DFT results

Bi₂Cu₂O₂SSe [P4mm], nanosheet, 1 layer / MACE-MPA-0+D3(BJ) (machine-learned potential) / energy of cleavage 2.16 J m-2
NaY2AgSe4 [P2/m], Co substituting for Ag, 1 in 4 / DD-PBE0 / theoretical largest energy gap near the Fermi level 2.289 eV / theoretical electronic gap between occupied and empty levels 2.289 eV / total spin moment per cell 2 μB / largest local spin magnetic moment μ_spin 1.927 μB